Computed values

PET-OMat-S (machine-learned potential) predicts that Ni₃AgMg₄ in Cmmm, #65 has a lowest Γ-point phonon frequency excluding acoustic modes (imaginary reported as negative) of 75.68 cm^-1.